formula	space group	functional	remark	alloy formation enthalpy from the P21/c parent compounds AgGaTe2 and AgAlTe2 [meV atom⁻¹]
Ag2AlGaTe4 (silver aluminum gallium telluride)	P21, no. 4	r²SCAN-L	doubtful: it includes the strain energy of another functional's geometry	1.070